the non-polar Pbcn phase of Hf0.5Zr0.5O2 with 3.12% of the cations replaced by Ca and 6.25% by Ta (cell and ions relaxed to zero stress, single Zr15Hf14Ta2CaO64 SQS cell) was studied in r2SCAN+rVV10, where its effective coordination number of Ta equals 5.7, its mean bond length of Ta equals 1.991 Å, its effective coordination number of Hf equals 5.8, its mean bond length of Hf equals 2.079 Å, its effective coordination number of Zr equals 5.7 and its mean bond length of Zr equals 2.093 Å.